First-principles data

Within r²SCAN, BaCa2S3 (P-3m1) is found to have a theoretical density of 3.306 g/cm3, an avg. NN distance r$_{NN}$ of 2.937 Å, a lattice parameter a of 4.192 Å, a c of 10.36 Å and a mean Ca-site bond distance (CN = 6) of 2.900 Å.

Zr$_{2}$ScN$_{2}$ (Immm, #71) was studied in MACE-MPA-0 (machine-learned potential), where its cell volume per atom equals 14.4 Å³/atom.

Within HSE06, InGeTe$_{2}$ (R$\bar{3}$m, #166) (+1% uniaxial deformation along [1$\bar{1}$00]) is found to have a density of states within about 0.2 eV of the Fermi energy of 0.359 states/eV per atom, an average electron speed at the Fermi level of 8.510 10⁵ m/s, a total energy per atom referenced to zero strain of 0.539 meV atom⁻¹ and a uniaxial stress (tension positive) of 0.576 GPa.

Within r²SCAN, RuMn$_{2}$C$_{6}$N$_{6}$ (P$\bar{3}$1m, #162) (remark: not the ground state) is found to have a lowest optical phonon frequency at Γ (imaginary shown as negative) of 120.0 cm^-1.

Within PBEsol, AlB$_{3}$P$_{4}$ (R3m, #160) is found to have a cell volume per atom of 13.4 Å³/atom.

CaSrBa$_{2}$ (Pmmm, #47) was studied in TM, where its density of states within about 0.2 eV of the Fermi energy equals 1.261 states/eV per atom and its average electron speed at the Fermi level equals 2.735 10⁵ m/s.

Within SevenNet-l3i5 (machine-learned potential), AlAgNaF$_{6}$ (C2, #5) (remark: doubtful; without LO-TO splitting) is found to have a highest-frequency Γ mode without LO–TO splitting of 509 cm^-1.

ZnPb$_{5}$Se$_{2}$Te$_{4}$ (P3m1, #156) was studied in r²SCAN, where its reciprocal of the direction-averaged inverse hole effective mass equals 0.699 mₑ.

Within vdW-DF, CuCo$_{3}$ (P4/mmm, #123) (remark: doubtful: it includes the strain energy of another functional's geometry) is found to have a ΔE$_{f}$ of 0.12 eV atom⁻¹.

Within HSE06, Ca6InGaO2 (Fm-3m) (at 2 GPa) (remark: without LO-TO splitting) is found to have a highest-frequency Γ mode without LO–TO splitting of 348 cm^-1.

Zn$_{3}$CdSe$_{2}$STe (Cm, #8) was studied in TPSSh, where its calculated smallest direct gap equals 1.596 eV.

InScTe$_{3}$ (Cmc2$_{1}$, #36) was studied in rVV10, where its lowest optical phonon frequency at Γ (imaginary shown as negative) equals 31.09 cm^-1.

CuNa$_{2}$AsS$_{4}$ (I$\bar{4}$2m, #121) was studied in HSE06, where its ΔE$_{f}$ equals -0.59 eV atom⁻¹.

NiCuGe$_{3}$O$_{8}$ (Cm, #8) (under biaxial strain of -2.25% in the (100) plane) was studied in HISS, where its magnetization M equals 0.23 Bohr magnetons per atom.

AgAuYCa (F$\bar{4}$3m, #216) was studied in OFR2, where its density of states within about 0.2 eV of the Fermi energy equals 0.672 states/eV per atom and its average electron speed at the Fermi level equals 5.842 10⁵ m/s.

ZnCd$_{3}$S$_{3}$Te (Pm, #6) (under biaxial strain of +0.5% in the (010) plane) was studied in r²SCAN (remark: without LO-TO splitting), where its highest-frequency Γ mode without LO–TO splitting equals 295 cm^-1.

Within HSE06, Co$_{4}$Sc$_{2}$BCSi$_{2}$ (Amm2, #38) is found to have a cell volume per atom of 11.2 Å³/atom.

Co$_{2}$YSi$_{2}$ (I4/mmm, #139) was studied in PET-OMat-S (machine-learned potential), where its cell volume per atom equals 14.6 Å³/atom.

Within HSE06, AlIn$_{4}$N$_{5}$ (R3m, #160) (-3% uniaxial deformation along [1$\bar{1}$00]) is found to have a calculated smallest direct gap of 0.893 eV, a total energy per atom referenced to zero strain of 7.040 meV atom⁻¹ and a uniaxial stress (tension positive) of -5.038 GPa.

CaAuAs (I41md) was studied in PBEsol, where its cell volume per atom equals 22.5 Å³/atom.

AlZnRhIr (F$\bar{4}$3m, #216) was studied in PBEsol, where its lowest optical phonon frequency at Γ (imaginary shown as negative) equals 176.1 cm^-1, its λ equals 0.110 and its electron mean free path λ (300 K) equals 38.19 nm.

SiGe$_{2}$ (Imm2, #44) was studied in r²SCAN, where its lowest optical phonon frequency at Γ (imaginary shown as negative) equals 94.77 cm^-1.

Within PET-OMat-S (machine-learned potential), Pb$_{3}$SnMo$_{2}$ (Fmm2, #42) is found to have a cell volume per atom of 22.7 Å³/atom.

Within HSEsol, AgCuLa$_{4}$Mg$_{6}$ (Fmm2, #42) is found to have a calculated energy gap of 0.00 eV.

Within vdW-DF3-opt1, TlSiS$_{3}$ (P$\bar{3}$1m, #162) (under biaxial strain of +1.5% in the (0001) plane) is found to have a total energy per atom referenced to zero strain of 3.449 meV atom⁻¹ and an average in-plane stress (σ$_{xx}$ + σ$_{yy}$)/2 (tensile > 0) of 1.694 GPa.

CuTa (Cmmm, #65) (with the lattice vectors of TaAl) was studied in PBEsol, where its λ equals 0.896 and its electron mean free path λ (300 K) equals 3.073 nm.

OsBeSi (I4mm, #107) was studied in PET-OMat-S (machine-learned potential), where its compression modulus equals 241 GPa.

Within HISS, Ca$_{4}$SrO$_{5}$ (C2/m, #12) (under biaxial strain of +0.8% in the (001) plane) is found to have a calculated smallest direct gap of 6.345 eV.

Within optB86b-vdW, ZnFr$_{4}$P$_{2}$ (R$\bar{3}$m, #166) is found to have a ΔE$_{f}$ of -0.37 eV atom⁻¹.

CuGeBiTe (R3m, #160) was studied in PBEsol, where its cell volume per atom equals 28.0 Å³/atom.

Within HSE06, NiAs-type niobium monosulfide (under biaxial strain of -3% in the (10$\bar{1}$0) plane) is found to have a density of states within about 0.2 eV of the Fermi energy of 0.514 states/eV per atom, an average electron speed at the Fermi level of 6.737 10⁵ m/s, a total energy per atom referenced to zero strain of 31.61 meV atom⁻¹ and an average in-plane stress (σ$_{xx}$ + σ$_{yy}$)/2 (tensile > 0) of -10.88 GPa.

Within r²SCAN, YMg$_{2}$SbO$_{6}$ (R$\bar{3}$, #148) (with the lattice vectors of Mg$_{2}$BiSbO$_{6}$) (remark: without LO-TO splitting) is found to have a highest-frequency Γ mode without LO–TO splitting of 660 cm^-1.